Calculated properties

formula & space group & theory & absorption cross section per unit volume of a small sphere in water from 400 to 700 nm [μm²/μm³] & absorption cross section per unit volume of a small sphere in water from 700 to 1350 nm [μm²/μm³] \\
\hline
CaMgPtSn & Cmc2$_1$ & r2SCAN meta-GGA & 17 & 6.6 \\
LaAu$_2$Si & Cmcm & r2SCAN meta-GGA & 15 & 6.0 \\
Ba$_2$Ge$_2$Bi & Cmmm & r2SCAN+rVV10 & 13 & 7.8 \\
ScNiAs2 & P4/nmm & r2SCAN meta-GGA & 16 & 5.2 \\
SrCo$_3$Ge$_2$ & P6$_3$/mmc & r2SCAN meta-GGA & 21 & 5.8 \\
Rh$_2$TaSi & I4/mmm & r2SCAN meta-GGA & 9.6 & 4.5 \\
YCu3Zn2 & Cmmm & r2SCAN meta-GGA & 32 & 3.0 \\
Pd$_2$PtSb$_4$ & C2/m & r2SCAN meta-GGA & 14 & 4.2 \\
Pt$_2$Sb & Aea2 & r2SCAN meta-GGA & 13 & 4.3 \\
ScZnSn & P6$_3$/mmc & r2SCAN meta-GGA & 14 & 4.6 \\
SrPtGa$_2$ & Cmcm & r2SCAN meta-GGA & 25 & 5.9 \\
Ca$_2$Rh$_3$Ir$_2$B$_4$ & Fmmm & r2SCAN meta-GGA & 17 & 4.6 \\
Ca$_2$MgIr$_3$Si$_4$ & P$\bar{4}$m2 & r2SCAN meta-GGA & 27 & 4.4 \\
Sr2Pd15Au2 & R-3m & r2SCAN meta-GGA & 20 & 4.8 \\
Zr$_6$AgBi$_2$ & P$\bar{6}$2m & r2SCAN meta-GGA & 16 & 4.7 \\
Sc$_3$Ru$_3$GeSi$_2$ & P$\bar{6}$2m & r2SCAN meta-GGA & 11 & 3.2 \\
YAu$_8$Zn$_4$ & I4/mmm & r2SCAN meta-GGA & 23 & 2.6 \\
WPdPt$_4$ & Pmmm & r2SCAN meta-GGA & 9.1 & 2.6 \\
MgTi4Ni5 & P4/mmm & r2SCAN meta-GGA & 11 & 9.2 \\
Ta5GeSi2 & I4/mcm & r2SCAN meta-GGA & 15 & 5.1 \\
YMg$_2$Ag$_2$ & I4/mmm & r2SCAN meta-GGA & 30 & 4.2 \\
LaY$_3$B$_{24}$ & P4/mmm & r2SCAN meta-GGA & 10 & 27 \\
LiAu3 & Pm-3m & r2SCAN meta-GGA & 28 & 1.4 \\
La6IrPt5 & C2/m & r2SCAN meta-GGA & 15 & 6.2 \\
La5Ir2Pt2 & Cmce & r2SCAN meta-GGA & 15 & 5.1 \\
CaAgSn$_2$S$_4$ & P2/m & r2SCAN meta-GGA & 7.7 & 6.7 \\
Y4Pd3Ge & Pmm2 & r2SCAN meta-GGA & 22 & 6.2 \\
Ag$_3$ZnGa$_{12}$ & P4/mmm & r2SCAN meta-GGA & 3.8 & 1.2 \\
Ba$_2$PdCuSb$_2$ & P$\bar{6}$m2 & r2SCAN+rVV10 & 19 & 8.4 \\
SrAg$_{10}$Ga$_2$ & Fmmm & r2SCAN meta-GGA & 22 & 2.4 \\
Ba$_2$RhZn & R3m & r2SCAN+rVV10 & 23 & 8.7 \\
BaZn13 & Fm-3c & r2SCAN meta-GGA & 8.1 & 2.7 \\